[HISS] a Si dangling bond (backed by three O) near the interface of SiO2 on Si0.75Ge0.25(110) strained to Si, 4.3 Å into the amorphous SiO2 from interface 2, total charge 0, reaction: Si• + NH3 → Si-NH2 + H (remark: one path at one site in one model; the bonds that change differ from those named; an end point may not be fully relaxed; the products have a lower arrangement; not checked against measurements): E_FS relative to neutral DB + NH3(g) = -0.11 eV
[LC-ωPBE] Si dangling bond backed by two O and one Si near the SiO2/Si(111) interface, 1.4 Å into the amorphous SiO2 from interface 1, total charge 0, reaction: Si• + NH3 → Si-NH2 + H (remark: one path at one site in one model; the released atom ends up bonded, not free; an end point may not be fully relaxed; the path dips below its end; not checked against measurements): E_FS relative to neutral DB + NH3(g) = -0.61 eV